r²SCAN run on In2Si2O7 in C2/m finished: shear elastic modulus = 69 GPa, elastic modulus (E) = 182 GPa